Calculated properties

PBEsol, quasi-harmonic to first order gives Ba2Au2Al6Si3 in I4mm an average linear thermal expansion coefficient from 300 to 1000 K calculated with PBEsol of 14.5 10⁻⁶/K, an average linear thermal expansion coefficient at room temperature (PBEsol) of 13.6 10⁻⁶/K, an average Grüneisen parameter at room temperature (PBEsol) of 1.63 and a (∂P/∂T)_V at room temperature from PBEsol of 3.09 MPa/K.
PBEsol, quasi-harmonic to first order gives orthorhombic Al1 Pd1 Yb1 in Pnma an average linear thermal expansion coefficient from 300 to 1000 K calculated with PBEsol of 13.7 10⁻⁶/K, an average linear thermal expansion coefficient at room temperature (PBEsol) of 13.0 10⁻⁶/K, an average Grüneisen parameter at room temperature (PBEsol) of 1.62 and a (∂P/∂T)_V at room temperature from PBEsol of 3.43 MPa/K.
PBEsol, quasi-harmonic to first order predicts that B1 ytterbium telluride has an average linear thermal expansion coefficient from 300 to 1000 K calculated with PBEsol of 15.5 10⁻⁶/K, an average linear thermal expansion coefficient at room temperature (PBEsol) of 15.5 10⁻⁶/K, an average Grüneisen parameter at room temperature (PBEsol) of 1.46 and a (∂P/∂T)_V at room temperature from PBEsol of 2.06 MPa/K.
PBEsol, quasi-harmonic to first order predicts that orthorhombic C1 P1 Pm1 Ru2 in Cmcm has an average linear thermal expansion coefficient from 300 to 1000 K calculated with PBEsol of 7.3 10⁻⁶/K, an average linear thermal expansion coefficient at room temperature (PBEsol) of 6.6 10⁻⁶/K and an average Grüneisen parameter at room temperature (PBEsol) of 1.68.
PBEsol, quasi-harmonic to first order predicts that orthorhombic Ni2 P4 Sr1 in Fddd has an average linear thermal expansion coefficient from 300 to 1000 K calculated with PBEsol of 11.3 10⁻⁶/K, an average linear thermal expansion coefficient at room temperature (PBEsol) of 10.2 10⁻⁶/K, an average Grüneisen parameter at room temperature (PBEsol) of 1.50 and a (∂P/∂T)_V at room temperature from PBEsol of 3.34 MPa/K.
PBEsol, quasi-harmonic to first order gives PmTmMg2 in Fm-3m an average linear thermal expansion coefficient from 300 to 1000 K calculated with PBEsol of 15.8 10⁻⁶/K, an average linear thermal expansion coefficient at room temperature (PBEsol) of 14.8 10⁻⁶/K, an average Grüneisen parameter at room temperature (PBEsol) of 1.23 and a (∂P/∂T)_V at room temperature from PBEsol of 1.89 MPa/K.
PBEsol, quasi-harmonic to first order gives orthorhombic B2 Gd2 N4 Sr1 in Immm an average linear thermal expansion coefficient from 300 to 1000 K calculated with PBEsol of 11.0 10⁻⁶/K, an average linear thermal expansion coefficient at room temperature (PBEsol) of 9.7 10⁻⁶/K, an average Grüneisen parameter at room temperature (PBEsol) of 1.62 and a (∂P/∂T)_V at room temperature from PBEsol of 3.85 MPa/K.
PBEsol, quasi-harmonic to first order predicts that BaSn2 in P-3m1 has an average linear thermal expansion coefficient from 300 to 1000 K calculated with PBEsol of 14.8 10⁻⁶/K, an average linear thermal expansion coefficient at room temperature (PBEsol) of 14.6 10⁻⁶/K, an average Grüneisen parameter at room temperature (PBEsol) of 1.32 and a (∂P/∂T)_V at room temperature from PBEsol of 1.56 MPa/K.
PBEsol, quasi-harmonic to first order predicts that orthorhombic Ag1 As2 Pr1 in Pnma has an average linear thermal expansion coefficient from 300 to 1000 K calculated with PBEsol of 12.3 10⁻⁶/K, an average linear thermal expansion coefficient at room temperature (PBEsol) of 12.1 10⁻⁶/K, an average Grüneisen parameter at room temperature (PBEsol) of 1.59 and a (∂P/∂T)_V at room temperature from PBEsol of 3.00 MPa/K.
PBEsol, quasi-harmonic to first order predicts that orthorhombic Cu1 Er1 P2 in Pnma has an average linear thermal expansion coefficient from 300 to 1000 K calculated with PBEsol of 11.6 10⁻⁶/K, an average linear thermal expansion coefficient at room temperature (PBEsol) of 11.1 10⁻⁶/K, an average Grüneisen parameter at room temperature (PBEsol) of 1.55 and a (∂P/∂T)_V at room temperature from PBEsol of 3.68 MPa/K.
PBEsol, quasi-harmonic to first order predicts that orthorhombic Ge2 La1 Pd1 in Cmcm has an average linear thermal expansion coefficient from 300 to 1000 K calculated with PBEsol of 11.7 10⁻⁶/K, an average linear thermal expansion coefficient at room temperature (PBEsol) of 11.3 10⁻⁶/K and an average Grüneisen parameter at room temperature (PBEsol) of 1.69.
PBEsol, quasi-harmonic to first order predicts that orthorhombic Ba1 Ge2 Ni2 in Pnma has an average linear thermal expansion coefficient from 300 to 1000 K calculated with PBEsol of 12.4 10⁻⁶/K, an average linear thermal expansion coefficient at room temperature (PBEsol) of 12.0 10⁻⁶/K, an average Grüneisen parameter at room temperature (PBEsol) of 1.07 and a (∂P/∂T)_V at room temperature from PBEsol of 2.13 MPa/K.
PBEsol, quasi-harmonic to first order predicts that NaCl-type terbium bismuthide has an average linear thermal expansion coefficient from 300 to 1000 K calculated with PBEsol of 11.1 10⁻⁶/K, an average linear thermal expansion coefficient at room temperature (PBEsol) of 11.0 10⁻⁶/K, an average Grüneisen parameter at room temperature (PBEsol) of 1.47 and a (∂P/∂T)_V at room temperature from PBEsol of 1.96 MPa/K. Experimentally, it has a linear thermal expansion coefficient of 9.8 10⁻⁶/K (300 K).
PBEsol, quasi-harmonic to first order gives skutterudite rhodium triphosphide an average linear thermal expansion coefficient from 300 to 1000 K calculated with PBEsol of 5.8 10⁻⁶/K, an average linear thermal expansion coefficient at room temperature (PBEsol) of 4.9 10⁻⁶/K, an average Grüneisen parameter at room temperature (PBEsol) of 1.13 and a (∂P/∂T)_V at room temperature from PBEsol of 2.42 MPa/K.
PBEsol, quasi-harmonic to first order predicts that TaPdPt2 in P21/m has an average linear thermal expansion coefficient from 300 to 1000 K calculated with PBEsol of 7.9 10⁻⁶/K, an average linear thermal expansion coefficient at room temperature (PBEsol) of 7.7 10⁻⁶/K, an average Grüneisen parameter at room temperature (PBEsol) of 2.39 and a (∂P/∂T)_V at room temperature from PBEsol of 6.31 MPa/K.
PBEsol, quasi-harmonic to first order gives orthorhombic Hf1 N1 Ti2 in Cmmm an average linear thermal expansion coefficient from 300 to 1000 K calculated with PBEsol of 6.7 10⁻⁶/K, an average linear thermal expansion coefficient at room temperature (PBEsol) of 5.9 10⁻⁶/K and an average Grüneisen parameter at room temperature (PBEsol) of 1.14.